Simulation summary

α-PbO2-type TiO2 with 6 Ge for Ti in 8 formula units, one quasi-random cell, stress-free, space group Pc; r²SCAN+rVV10 (remark: not checked against measurements; the α-PbO2-type cell's phonons weren't tested); average bond length d_av of Ge 1.895 Å; effective coordination number (ECN) of germanium 5.9; average bond length d_av of Ti 1.933 Å; effective coordination number (ECN) of titanium 5.6
α-PbO2-type GeO2, stress-free, space group Pbcn; r²SCAN+rVV10 (remark: not checked against measurements; the α-PbO2-type cell's phonons weren't tested); average bond length d_av of Ge 1.890 Å; effective coordination number (ECN) of germanium 6